Computed values

Formula  Space group  System  Method  Result
ZrNbC2  R-3m  manganese dopant on a niobium site, 1 in 7  DFT-PBEsol  mean density of states in a window of roughly ±0.4 eV centred on EF 0.315 states/eV per atom; spin polarisation of the electronic states near the Fermi level -4.48 %; total spin moment per cell 2.068 Bohr magnetons; maximum spin magnetic moment on a single atom 2.233 Bohr magnetons
ThAl4C4  I4/m  mercury dopant on an aluminum site, 1 in 12  DFT-PBEsol  mean density of states in a window of roughly ±0.4 eV centred on EF 0.282 states/eV per atom